DFT results

Within DFT (LDA), ordered LaZn0.5Hg0.5HfAs3 (No. 6) (remark: doubtful: it includes the strain energy of another functional's geometry) is found to have an energy relative to the composition-weighted average of LaZnHfAs3 and LaHgHfAs3 in their P21/m forms of 11.26 meV/atom.